First-principles data

r2SCAN run on TiMoCo [Ima2], Pt on the Co site, 1 in 8 (remark: doubtful: it includes the strain energy of another functional's geometry) finished: substitution energy E_sub = -0.82 eV